First-principles data

compound, space group, system, functional, remark, result
LaRu3B2, "P6/mmm, hexagonal", -, DFT (r2SCAN), -, plasma frequency 4.5 eV; Fermi velocity v_F (rms) 0.42 ×10⁶ m/s; electron–phonon coupling-weighted log-average phonon energy ħω_log 14 meV; ħω̄_2 24 meV; λ⟨ω²⟩ 410 meV²; phonon energy at 50% of the integrated e-ph coupling strength λ 15 meV
hexagonal Mo5Si3, -, -, DFT (r2SCAN), -, superconducting pairing gap 0.66 meV; spread in the pairing gap Δ 24 %; London magnetic penetration depth 76 nm; ξ 56 nm; electronic heat capacity coefficient renormalised by electron-phonon coupling 23 mJ/(K² mol of formula units); DOS at E_F summed over both spin channels 0.74 per eV per atom
BaSrMgBi2, "Cmc21, orthorhombic", electrons as charge carriers, HSE06 + SOC, -, thermopower at 900 K for a doping level of 1e+18 cm⁻³ -75 μV K⁻¹; thermopower at 900 K for a doping level of 1e+19 cm⁻³ -243 μV K⁻¹; thermopower at 900 K for a doping level of 1e+20 cm⁻³ -148 μV K⁻¹
antifluorite Li2Te, -, electrons as charge carriers, r2SCAN + SOC, -, thermopower at 900 K for a doping level of 1e+18 cm⁻³ -603 μV K⁻¹; thermopower at 900 K for a doping level of 1e+19 cm⁻³ -406 μV K⁻¹; thermopower at 900 K for a doping level of 1e+20 cm⁻³ -215 μV K⁻¹; thermopower at 900 K for a doping level of 1e+21 cm⁻³ -71 μV K⁻¹
Ti2O(PO4)2, "P-1, triclinic", -, DFT (r2SCAN), -, highest polar LO phonon frequency 1229 cm⁻¹
MgBe2S3, Cc, electrons, HSE06 + SOC, -, thermopower at 300 K for a doping level of 1e+18 cm⁻³ -377 μV K⁻¹; thermopower at 300 K for a doping level of 1e+19 cm⁻³ -189 μV K⁻¹; thermopower at 300 K for a doping level of 1e+20 cm⁻³ -61 μV K⁻¹
AgCu2NbSe4, "P-42m, tetragonal", electrons as charge carriers, r2SCAN + SOC, -, thermopower at 300 K for a doping level of 1e+18 cm⁻³ -514 μV K⁻¹; thermopower at 300 K for a doping level of 1e+19 cm⁻³ -318 μV K⁻¹; thermopower at 300 K for a doping level of 1e+20 cm⁻³ -145 μV K⁻¹; thermopower at 300 K for a doping level of 1e+21 cm⁻³ -70 μV K⁻¹
Sb2Te2O7, "C2/m, monoclinic", -, r2SCAN+rVV10, has imaginary modes; without LO-TO splitting, highest-frequency Γ mode without LO–TO splitting 744 cm⁻¹
Li2Ga2GeS6, "Fdd2, orthorhombic", -, DFT (r2SCAN), -, vibrational free energy at 50 K 42 meV per atom; vibrational free energy at 100 K 39 meV per atom; vibrational free energy at 200 K 23 meV per atom; vibrational free energy at 298 K -1 meV per atom; vibrational free energy at 600 K -118 meV per atom; vibrational free energy at 1000 K -332 meV per atom
ZrCoBi, F-43m, -, DFT (r2SCAN), signs depend on the cell's orientation, r41^el 0.57 pm/V
SiSeS, "P21/c, monoclinic", -, r2SCAN+rVV10, -, rms vibrational amplitude of S in the a direction at 298 K 0.156 Å; r.m.s. amplitude of vibration of sulfur parallel to the b axis at 298 K 0.148 Å; root-mean-square displacement of sulfur along the c axis at 298 K 0.148 Å
SrAg2GeSe4, "I222, orthorhombic", -, HSE06 + SOC, -, intrinsic σ/τ along the a axis at 600 K 0.0031 ×10¹⁸ per Ω m s; intrinsic σ/τ along the a axis at 900 K 0.063 ×10¹⁸ per Ω m s; intrinsic σ/τ along b at 600 K 0.0024 ×10¹⁸ per Ω m s; intrinsic σ/τ along b at 900 K 0.050 ×10¹⁸ per Ω m s; relaxation-time-normalized electrical conductivity of the undoped crystal parallel to the c axis at 600 K 0.0015 ×10¹⁸ per Ω m s; relaxation-time-normalized electrical conductivity of the undoped crystal parallel to the c axis at 900 K 0.031 ×10¹⁸ per Ω m s
Er3Ir3Ga8, "Immm, orthorhombic", -, DFT (r2SCAN), -, "ħω_p,a 3.3 eV; plasma energy ħω_p in the b direction 3.2 eV; plasma frequency ω_p along c 2.2 eV"
V2C, Pbcn, at 600 K, DFT (r2SCAN), "metallic, and in good metals electrons carry most of the heat; by r2SCAN, their part is 15 W/(m K) at 300 K; the lattice part leaves out scattering by electrons, so may be too high", phonon thermal conductivity in the a direction inside one 100 nm grain 16 W/(m·K); lattice thermal conductivity κ_L of an individual 100 nm crystallite along the b axis 13 W/(m·K); intragranular κ_lat along the c axis (grain size 100 nm) 18 W/(m·K)
MgNiSiO4 olivine, -, -, r2SCAN+U, -, mean phonon frequency ⟨ω⟩ for Mg atoms 338 cm⁻¹; mean phonon frequency ⟨ω⟩ for Ni atoms 213 cm⁻¹; mean phonon frequency ⟨ω⟩ for Si atoms 587 cm⁻¹; mean phonon frequency ⟨ω⟩ for O atoms 508 cm⁻¹
NiAs-type CrSb, -, -, DFT (r2SCAN), -, rms vibrational amplitude of chromium along a single axis at T = 298 K 0.078 Å; rms vibrational amplitude of antimony along a single axis at T = 298 K 0.079 Å